Computed values

Formula & Case & Theory & E(cation//rearranged cation) − E(cation//neutral) [eV] & ΔE$_{relax}$ (anion, neutral geometry → anion geometry) [eV] \\
\hline
gaseous MoHF5 & name: pentafluorohydridomolybdenum & ωB97M-V//ωB97X-D3(BJ) & -5.12 & -0.66 \\